Relaxed structures from a DFT study of H2O adsorbed on Si-terminated tetragonal WSi2(112) precovered with 14.5 O per nm²

They can include metastable forms and reference structures, such as a clean host or a free molecule. Learned potentials proposed many of the starting structures, and made any amorphous part.

A slab (H2O19Si60W24), relaxed in rev-vdW-DF2 with the first 48 atoms held:
105
Lattice="12.8777 0 0 -3.2607 9.6582 0 0 0 25" pbc="T T F"
Si 3.079 3.092 6
Si 9.518 3.092 6
Si -0.154 6.311 6
Si 6.285 6.311 6
Si 3.051 9.531 6
Si 9.49 9.531 6
Si 5.51 2.3 6.67
Si 11.949 2.3 6.67
Si 2.276 5.519 6.67
Si 8.715 5.519 6.67
Si -0.957 8.739 6.67
Si 5.482 8.739 6.67
W 1.479 1.485 7.322
W 7.918 1.485 7.322
W 4.685 4.705 7.322
W 11.124 4.705 7.322
W 1.451 7.924 7.322
W 7.89 7.924 7.322
Si 3.887 0.671 7.973
Si 10.326 0.671 7.973
Si 0.654 3.89 7.973
Si 7.093 3.89 7.973
Si 3.86 7.109 7.973
Si 10.299 7.109 7.973
Si 3.085 3.098 8.643
Si 9.524 3.098 8.643
Si -0.148 6.317 8.643
Si 6.29 6.317 8.643
Si 3.057 9.537 8.643
Si 9.496 9.537 8.643
W 5.493 2.283 9.294
W 11.932 2.283 9.294
W 2.26 5.503 9.294
W 8.699 5.503 9.294
W -0.973 8.722 9.294
W 5.465 8.722 9.294
Si 1.462 1.468 9.946
Si 7.901 1.468 9.946
Si 4.668 4.688 9.946
Si 11.107 4.688 9.946
Si 1.435 7.907 9.946
Si 7.874 7.907 9.946
Si 3.893 0.676 10.616
Si 10.332 0.676 10.616
Si 0.66 3.896 10.616
Si 7.099 3.896 10.616
Si 3.866 7.115 10.616
Si 10.304 7.115 10.616
W 3.073 3.093 11.231
W 9.53 3.083 11.204
W -0.149 6.313 11.2
W 6.279 6.311 11.233
W 3.058 9.532 11.204
W 9.48 9.531 11.22
Si 2.202 5.433 12.05
Si 5.403 8.654 12.037
Si 11.877 2.202 12.064
Si 5.473 2.32 12.054
Si 8.685 5.54 12.05
Si -1.008 8.765 12.065
Si 1.568 1.503 12.527
Si 4.787 4.719 12.513
Si 11.243 4.752 12.534
Si 8.001 7.936 12.532
Si 8.041 1.519 12.551
Si 1.559 7.975 12.555
W 10.281 0.616 13.22
W 3.967 0.655 13.188
W 0.609 3.858 13.207
W 7.192 3.864 13.185
W 3.798 7.08 13.204
W 10.385 7.082 13.195
O 5.91 0.591 14.519
O 9.12 3.773 14.508
O -0.549 7.029 14.504
O -0.008 2.988 14.915
Si 9.75 5.327 14.912
O 3.27 6.068 14.881
O 6.455 9.275 14.898
Si 11.764 1.794 15.016
Si 6.506 2.161 14.965
Si 3.771 2.341 15.002
Si 6.978 5.535 14.999
Si 5.29 8.124 15.038
Si 0.008 8.616 14.989
Si 9.315 2.173 15.075
Si 2.091 4.956 15.057
Si -0.329 5.441 15.069
Si 2.848 8.649 15.071
Si -2.787 8.642 15.242
O 12.55 0.421 15.385
O 2.768 3.514 15.514
O 6.083 6.757 15.594
O 11.11 5.1 15.843
O 7.882 1.885 15.866
O 5.157 2.593 15.873
O 8.395 5.721 15.909
O 1.412 8.347 15.853
O -1.308 8.955 15.95
O 10.596 2.188 16.144
O 4.134 8.62 16.134
O 0.939 5.448 16.15
H 8.733 7.047 16.519
O 9.185 7.965 16.711
H 8.526 8.606 17.049

A slab (H2O19Si60W24), relaxed in rev-vdW-DF2 with the first 48 atoms held:
105
Lattice="12.8777 0 0 -3.2607 9.6582 0 0 0 25" pbc="T T F"
Si 3.079 3.092 6
Si 9.518 3.092 6
Si -0.154 6.311 6
Si 6.285 6.311 6
Si 3.051 9.531 6
Si 9.49 9.531 6
Si 5.51 2.3 6.67
Si 11.949 2.3 6.67
Si 2.276 5.519 6.67
Si 8.715 5.519 6.67
Si -0.957 8.739 6.67
Si 5.482 8.739 6.67
W 1.479 1.485 7.322
W 7.918 1.485 7.322
W 4.685 4.705 7.322
W 11.124 4.705 7.322
W 1.451 7.924 7.322
W 7.89 7.924 7.322
Si 3.887 0.671 7.973
Si 10.326 0.671 7.973
Si 0.654 3.89 7.973
Si 7.093 3.89 7.973
Si 3.86 7.109 7.973
Si 10.299 7.109 7.973
Si 3.085 3.098 8.643
Si 9.524 3.098 8.643
Si -0.148 6.317 8.643
Si 6.29 6.317 8.643
Si 3.057 9.537 8.643
Si 9.496 9.537 8.643
W 5.493 2.283 9.294
W 11.932 2.283 9.294
W 2.26 5.503 9.294
W 8.699 5.503 9.294
W -0.973 8.722 9.294
W 5.465 8.722 9.294
Si 1.462 1.468 9.946
Si 7.901 1.468 9.946
Si 4.668 4.688 9.946
Si 11.107 4.688 9.946
Si 1.435 7.907 9.946
Si 7.874 7.907 9.946
Si 3.893 0.676 10.616
Si 10.332 0.676 10.616
Si 0.66 3.896 10.616
Si 7.099 3.896 10.616
Si 3.866 7.115 10.616
Si 10.304 7.115 10.616
W 3.107 3.105 11.243
W 9.528 3.087 11.174
W -0.161 6.328 11.189
W 6.28 6.338 11.198
W 3.064 9.523 11.2
W 9.475 9.522 11.243
Si 8.77 5.482 11.931
Si 2.17 5.452 11.981
Si 11.849 2.229 12.091
Si 5.525 2.317 12.068
Si 5.372 8.703 12.077
Si -1.011 8.801 12.126
Si 8.035 1.553 12.543
Si 4.896 4.695 12.515
Si 7.833 7.992 12.477
Si 11.21 4.778 12.564
Si 1.56 7.973 12.564
Si 1.662 1.581 12.687
W 4.04 0.664 13.212
W 10.249 0.651 13.179
W 0.557 3.867 13.183
W 7.261 3.906 13.166
W 10.364 7.107 13.249
W 3.781 7.025 13.275
O 8.157 7.293 13.985
O 6.073 0.614 14.513
O 9.247 3.87 14.498
O -0.482 7.04 14.523
Si -0.54 2.264 14.74
O 3.242 5.845 14.685
Si 7.294 5.922 14.77
O -0.107 0.68 14.938
O 6.556 9.309 14.919
Si 6.705 2.199 15.02
Si 9.511 2.262 14.964
Si 2.114 4.618 15.031
Si 9.894 5.364 15.047
Si 0.072 8.626 15.006
Si -0.238 5.423 15.063
Si 5.373 8.177 15.068
Si 2.903 8.685 15.093
Si -2.678 8.841 15.124
Si 3.966 2.289 15.151
O 6.091 6.768 15.539
O 10.991 2.358 15.752
O 3.002 3.435 15.784
O 8.132 1.944 15.864
O 1.472 8.391 15.887
O 5.375 2.517 15.987
O -1.636 5.164 15.962
O 8.549 5.835 15.954
O -1.253 9.034 15.953
O 1.062 5.361 16.103
O 4.198 8.642 16.146
H 8.132 8.816 16.204
H 8.802 7.353 16.409
O 8.993 8.37 16.429

A slab (H2O19Si60W24), relaxed in rev-vdW-DF2 with the first 48 atoms held:
105
Lattice="12.8777 0 0 -3.2607 9.6582 0 0 0 25" pbc="T T F"
Si 3.079 3.092 6
Si 9.518 3.092 6
Si -0.154 6.311 6
Si 6.285 6.311 6
Si 3.051 9.531 6
Si 9.49 9.531 6
Si 5.51 2.3 6.67
Si 11.949 2.3 6.67
Si 2.276 5.519 6.67
Si 8.715 5.519 6.67
Si -0.957 8.739 6.67
Si 5.482 8.739 6.67
W 1.479 1.485 7.322
W 7.918 1.485 7.322
W 4.685 4.705 7.322
W 11.124 4.705 7.322
W 1.451 7.924 7.322
W 7.89 7.924 7.322
Si 3.887 0.671 7.973
Si 10.326 0.671 7.973
Si 0.654 3.89 7.973
Si 7.093 3.89 7.973
Si 3.86 7.109 7.973
Si 10.299 7.109 7.973
Si 3.085 3.098 8.643
Si 9.524 3.098 8.643
Si -0.148 6.317 8.643
Si 6.29 6.317 8.643
Si 3.057 9.537 8.643
Si 9.496 9.537 8.643
W 5.493 2.283 9.294
W 11.932 2.283 9.294
W 2.26 5.503 9.294
W 8.699 5.503 9.294
W -0.973 8.722 9.294
W 5.465 8.722 9.294
Si 1.462 1.468 9.946
Si 7.901 1.468 9.946
Si 4.668 4.688 9.946
Si 11.107 4.688 9.946
Si 1.435 7.907 9.946
Si 7.874 7.907 9.946
Si 3.893 0.676 10.616
Si 10.332 0.676 10.616
Si 0.66 3.896 10.616
Si 7.099 3.896 10.616
Si 3.866 7.115 10.616
Si 10.304 7.115 10.616
W 3.073 3.091 11.234
W 9.524 3.093 11.201
W -0.148 6.313 11.204
W 6.275 6.311 11.22
W 3.063 9.522 11.203
W 9.484 9.532 11.231
Si 11.873 2.212 12.048
Si 5.479 2.32 12.047
Si 2.194 5.434 12.035
Si 8.667 5.547 12.064
Si 5.411 8.639 12.062
Si -0.992 8.76 12.053
Si 1.58 1.499 12.515
Si 8.036 1.532 12.535
Si 4.797 4.716 12.532
Si 7.981 7.942 12.526
Si 11.232 4.756 12.554
Si 1.574 7.959 12.55
W 3.987 0.647 13.187
W 10.275 0.638 13.21
W 0.59 3.856 13.209
W 7.181 3.863 13.19
W 3.813 7.051 13.221
W 10.381 7.096 13.188
O 5.916 0.555 14.508
O 9.123 3.817 14.509
O -0.551 7.03 14.518
Si 6.541 2.111 14.902
O 0.053 2.845 14.879
O 3.23 6.057 14.879
O 6.416 9.392 14.911
Si 3.775 2.321 15.003
Si 9.69 5.404 14.982
Si 5.298 8.213 15.032
Si 0.045 8.6 14.966
Si -2.69 8.784 15.007
Si 11.759 1.724 15.059
Si 9.339 2.224 15.062
Si 2.079 4.903 15.051
Si -0.355 5.431 15.073
Si 2.854 8.614 15.078
Si 6.9 5.417 15.239
O 6.048 6.813 15.369
O 12.45 0.295 15.536
O 2.863 3.53 15.591
O 7.898 1.901 15.848
O 5.194 2.512 15.909
O 11.086 5.131 15.856
O 1.42 8.325 15.866
O -1.302 9.028 15.878
O 8.378 5.748 15.958
O 10.604 2.223 16.149
O 0.923 5.4 16.145
O 4.133 8.635 16.147
H 5.652 3.793 16.592
O 6.166 4.671 16.787
H 6.845 4.516 17.474

A slab (H2O19Si60W24), relaxed in rev-vdW-DF2 with the first 48 atoms held:
105
Lattice="12.8777 0 0 -3.2607 9.6582 0 0 0 25" pbc="T T F"
Si 3.079 3.092 6
Si 9.518 3.092 6
Si -0.154 6.311 6
Si 6.285 6.311 6
Si 3.051 9.531 6
Si 9.49 9.531 6
Si 5.51 2.3 6.67
Si 11.949 2.3 6.67
Si 2.276 5.519 6.67
Si 8.715 5.519 6.67
Si -0.957 8.739 6.67
Si 5.482 8.739 6.67
W 1.479 1.485 7.322
W 7.918 1.485 7.322
W 4.685 4.705 7.322
W 11.124 4.705 7.322
W 1.451 7.924 7.322
W 7.89 7.924 7.322
Si 3.887 0.671 7.973
Si 10.326 0.671 7.973
Si 0.654 3.89 7.973
Si 7.093 3.89 7.973
Si 3.86 7.109 7.973
Si 10.299 7.109 7.973
Si 3.085 3.098 8.643
Si 9.524 3.098 8.643
Si -0.148 6.317 8.643
Si 6.29 6.317 8.643
Si 3.057 9.537 8.643
Si 9.496 9.537 8.643
W 5.493 2.283 9.294
W 11.932 2.283 9.294
W 2.26 5.503 9.294
W 8.699 5.503 9.294
W -0.973 8.722 9.294
W 5.465 8.722 9.294
Si 1.462 1.468 9.946
Si 7.901 1.468 9.946
Si 4.668 4.688 9.946
Si 11.107 4.688 9.946
Si 1.435 7.907 9.946
Si 7.874 7.907 9.946
Si 3.893 0.676 10.616
Si 10.332 0.676 10.616
Si 0.66 3.896 10.616
Si 7.099 3.896 10.616
Si 3.866 7.115 10.616
Si 10.304 7.115 10.616
W 3.073 3.092 11.234
W 9.523 3.094 11.2
W -0.148 6.313 11.204
W 6.274 6.311 11.219
W 3.064 9.521 11.204
W 9.485 9.531 11.231
Si 11.874 2.214 12.05
Si 5.479 2.321 12.049
Si 2.197 5.436 12.038
Si 8.664 5.547 12.065
Si 5.412 8.641 12.066
Si -0.994 8.758 12.054
Si 1.58 1.5 12.513
Si 8.037 1.531 12.534
Si 4.795 4.717 12.534
Si 7.978 7.943 12.527
Si 11.23 4.756 12.555
Si 1.575 7.957 12.552
W 3.986 0.644 13.185
W 10.283 0.641 13.207
W 0.592 3.862 13.205
W 7.179 3.861 13.192
W 3.817 7.054 13.222
W 10.378 7.094 13.188
O 5.913 0.554 14.51
O 9.122 3.809 14.504
O -0.559 7.03 14.52
Si 6.543 2.109 14.911
O 0.063 2.852 14.883
O 3.245 6.059 14.903
O 6.405 9.436 14.924
Si 3.77 2.316 14.997
Si 2.082 4.907 15.039
Si 9.676 5.397 14.987
Si 5.296 8.245 15.012
Si 0.039 8.6 14.965
Si -2.695 8.782 15.001
Si 11.762 1.739 15.057
Si 9.342 2.221 15.07
Si -0.361 5.43 15.072
Si 2.847 8.611 15.076
Si 6.88 5.423 15.231
O 6.076 6.861 15.352
O 12.439 0.297 15.512
O 2.874 3.538 15.59
O 7.903 1.882 15.842
O 5.187 2.504 15.907
O 11.079 5.129 15.853
O 8.355 5.737 15.944
O 1.414 8.323 15.866
O -1.31 9.034 15.871
O 0.924 5.4 16.136
O 4.129 8.626 16.143
O 10.61 2.229 16.15
H 5.518 3.833 16.509
O 5.961 4.758 16.697
H 5.288 5.395 17.015

A slab (O18Si60W24), relaxed in rev-vdW-DF2 with the first 48 atoms held:
102
Lattice="12.8777 0 0 -3.2607 9.6582 0 0 0 25" pbc="T T F"
Si 3.079 3.092 6
Si 9.518 3.092 6
Si -0.154 6.311 6
Si 6.285 6.311 6
Si 3.051 9.531 6
Si 9.49 9.531 6
Si 5.51 2.3 6.67
Si 11.949 2.3 6.67
Si 2.276 5.519 6.67
Si 8.715 5.519 6.67
Si -0.957 8.739 6.67
Si 5.482 8.739 6.67
W 1.479 1.485 7.322
W 7.918 1.485 7.322
W 4.685 4.705 7.322
W 11.124 4.705 7.322
W 1.451 7.924 7.322
W 7.89 7.924 7.322
Si 3.887 0.671 7.973
Si 10.326 0.671 7.973
Si 0.654 3.89 7.973
Si 7.093 3.89 7.973
Si 3.86 7.109 7.973
Si 10.299 7.109 7.973
Si 3.085 3.098 8.643
Si 9.524 3.098 8.643
Si -0.148 6.317 8.643
Si 6.29 6.317 8.643
Si 3.057 9.537 8.643
Si 9.496 9.537 8.643
W 5.493 2.283 9.294
W 11.932 2.283 9.294
W 2.26 5.503 9.294
W 8.699 5.503 9.294
W -0.973 8.722 9.294
W 5.465 8.722 9.294
Si 1.462 1.468 9.946
Si 7.901 1.468 9.946
Si 4.668 4.688 9.946
Si 11.107 4.688 9.946
Si 1.435 7.907 9.946
Si 7.874 7.907 9.946
Si 3.893 0.676 10.616
Si 10.332 0.676 10.616
Si 0.66 3.896 10.616
Si 7.099 3.896 10.616
Si 3.866 7.115 10.616
Si 10.304 7.115 10.616
W 3.105 3.105 11.246
W 9.53 3.084 11.17
W -0.163 6.327 11.195
W 6.282 6.339 11.198
W 3.062 9.522 11.197
W 9.474 9.521 11.258
Si 8.774 5.479 11.925
Si 2.163 5.449 11.989
Si 11.845 2.224 12.11
Si 5.528 2.319 12.067
Si 5.364 8.695 12.064
Si -0.994 8.787 12.111
Si 8.031 1.558 12.536
Si 4.9 4.694 12.521
Si 7.843 7.969 12.481
Si 11.207 4.771 12.575
Si 1.572 7.965 12.56
Si 1.665 1.577 12.674
W 10.233 0.64 13.182
W 4.055 0.657 13.207
W 0.554 3.858 13.191
W 7.263 3.913 13.161
W 3.785 7.008 13.279
W 10.367 7.107 13.256
O 8.166 7.301 14
O 6.09 0.612 14.509
O 9.266 3.874 14.456
O -0.473 7.035 14.555
O 3.238 5.837 14.694
Si -0.568 2.25 14.754
Si 7.317 5.933 14.808
O 6.493 9.319 14.836
Si -2.496 8.989 14.884
Si 6.706 2.208 15.015
Si 9.502 2.281 14.956
Si 2.112 4.608 15.039
Si 0.149 8.604 14.991
O -0.16 0.655 15.084
Si 3.969 2.279 15.149
Si -0.242 5.408 15.081
Si 9.873 5.375 15.091
Si 5.371 8.161 15.096
Si 2.938 8.689 15.101
O 6.07 6.751 15.535
O 10.969 2.376 15.754
O 2.999 3.419 15.783
O 8.131 1.959 15.858
O 1.517 8.372 15.902
O -1.189 9.127 15.877
O 5.376 2.513 15.983
O -1.638 5.154 15.97
O 8.526 5.771 15.96
O 1.062 5.344 16.115
O 4.214 8.654 16.172
